Relaxed structures from a DFT study of the aqueous cleavage of the Si-N bond of SiF3-NHSi(CH3)3 (a cluster model of SiCN) by HF; 3 further explicit waters

They can include metastable forms and fragments. Learned potentials proposed many of the starting structures.

The reactants' complex (3 C, 4 F, 17 H, 1 N, 3 O and 2 Si atoms, singlet), relaxed in B3LYP-D4 in a continuum of water:
30
pbc="F F F"
C 1.709 -1.527 -1.958
Si 0.731 -1.697 -0.38
C -0.965 -2.408 -0.673
C 1.659 -2.689 0.897
N 0.494 -0.039 0.234
Si 1.575 1.227 0.179
F 3.102 0.81 0.392
F 1.59 1.995 -1.219
F 1.258 2.33 1.282
F -1.344 0.365 2.454
O -1.628 1.101 -1.558
O -1.795 2.735 2.33
O -1.662 3.489 -0.217
H 2.702 -1.081 -1.78
H 1.176 -0.901 -2.691
H 1.87 -2.52 -2.409
H -1.563 -2.389 0.254
H -0.887 -3.457 -1.003
H -1.51 -1.844 -1.446
H 1.812 -3.725 0.552
H 2.647 -2.245 1.1
H 1.098 -2.726 1.846
H -0.16 0.02 1.03
H -1.554 1.364 2.404
H -0.973 0.618 -1.011
H -2.458 0.616 -1.433
H -2.692 2.946 2.633
H -1.746 3.044 1.377
H -1.655 2.653 -0.749
H -0.83 3.937 -0.436

The products' complex (3 C, 4 F, 17 H, 1 N, 3 O and 2 Si atoms, singlet), relaxed in B3LYP-D4 in a continuum of water:
30
pbc="F F F"
C 0.336 -1.429 -0.959
Si -1.305 -1.175 -0.134
C -1.829 -2.612 0.916
C -2.635 -0.558 -1.267
N -1.015 0.19 1.083
Si 0.939 2.719 -1.477
F 0.291 2.501 0.083
F 0.947 4.334 -1.228
F 1.551 2.948 -3.035
F -0.429 2.081 -2.106
O 1.084 -0.57 2.794
O 2.229 1.762 -1.043
O 3.036 0.619 1.312
H 0.274 -2.29 -1.645
H 0.634 -0.547 -1.546
H 1.124 -1.638 -0.219
H -1.04 -2.888 1.634
H -2.034 -3.487 0.279
H -2.747 -2.377 1.48
H -3.559 -0.335 -0.709
H -2.869 -1.326 -2.022
H -2.311 0.354 -1.792
H -1.867 0.448 1.596
H 3.49 1.32 1.803
H 1.82 -0.163 2.269
H 1.232 -1.526 2.739
H 2.891 1.633 -1.738
H -0.298 -0.097 1.795
H -0.649 1.059 0.652
H 2.712 1.053 0.486

An intermediate (3 C, 4 F, 17 H, 1 N, 3 O and 2 Si atoms, singlet), relaxed in B3LYP-D4 in a continuum of water:
30
pbc="F F F"
C 2.153 2.739 0.986
Si 0.656 1.709 0.567
C 0.138 0.677 2.023
C -0.687 2.763 -0.164
N 1.249 0.571 -0.745
Si 0.141 -0.758 -1.603
F -0.773 -2.001 -2.318
F -1.172 -0.306 -0.672
F -0.221 0.33 -2.821
F 1.529 -1.322 -2.37
O -1.282 -2.893 1.241
O 0.6 -1.905 -0.183
O -2.875 -3.135 -0.945
H 2.509 3.301 0.107
H 1.904 3.467 1.776
H 2.981 2.111 1.352
H -0.085 1.338 2.877
H 0.95 -0.003 2.327
H -0.756 0.077 1.803
H -0.955 3.561 0.548
H -1.589 2.179 -0.391
H -0.339 3.245 -1.093
H 2.072 0.079 -0.378
H 1.631 1.146 -1.506
H -0.15 -2.282 0.413
H -1.647 -2.221 1.839
H -3.021 -4.041 -1.257
H 1.199 -2.633 -0.415
H -1.972 -3.03 0.54
H -2.186 -2.766 -1.537

An intermediate (3 C, 4 F, 17 H, 1 N, 3 O and 2 Si atoms, singlet), relaxed in B3LYP-D4 in a continuum of water:
30
pbc="F F F"
C -0.655 1.409 0.943
Si -1.213 -0.249 0.293
C -2.881 -0.092 -0.532
C -1.283 -1.493 1.684
N -0.019 -0.922 -0.856
Si 0.087 -0.532 -2.557
F 0.224 -2.162 -3.001
F -1.216 -0.376 -3.535
F 1.547 -0.237 -3.244
F -0.029 1.148 -2.202
O 2.361 -0.185 0.088
O 2.309 -0.161 2.671
O 2.24 2.161 -0.977
H 0.334 1.344 1.423
H -1.376 1.761 1.7
H -0.604 2.161 0.143
H -2.862 0.648 -1.348
H -3.206 -1.058 -0.953
H -3.639 0.232 0.201
H -1.992 -1.164 2.461
H -1.61 -2.482 1.322
H -0.294 -1.613 2.157
H 0.016 -1.938 -0.737
H 1.398 1.992 -1.453
H 1.43 -0.522 -0.251
H 2.345 -0.182 1.108
H 2.749 -0.933 3.063
H 1.388 -0.213 2.977
H 2.411 0.783 -0.24
H 2.039 2.872 -0.349

An intermediate (3 C, 4 F, 17 H, 1 N, 3 O and 2 Si atoms, singlet), relaxed in B3LYP-D4 in a continuum of water:
30
pbc="F F F"
C 2.712 -0.049 -0.719
Si 0.921 0.334 -1.013
C 0.47 2.079 -0.57
C 0.323 -0.158 -2.699
N -0.033 -0.701 0.194
Si 0.075 -2.514 0.137
F 0.999 -3.255 -0.982
F -0.761 -3.398 1.22
F -1.232 -2.545 -0.917
F 1.386 -2.449 1.184
O -1.851 1.79 2.363
O -2.703 0.412 0.093
O 0.507 0.445 2.754
H 2.951 -1.095 -0.964
H 2.989 0.137 0.331
H 3.333 0.601 -1.357
H -0.613 2.25 -0.682
H 0.753 2.312 0.468
H 0.998 2.78 -1.236
H 0.573 -1.204 -2.932
H -0.768 -0.032 -2.783
H 0.801 0.484 -3.457
H -1.027 -0.41 0.091
H 0.25 -0.369 1.146
H -2.523 1.707 3.056
H -2.23 1.327 1.581
H -3.471 -0.175 0.179
H -2.888 0.957 -0.688
H 0.41 -0.195 3.474
H -0.352 0.936 2.726
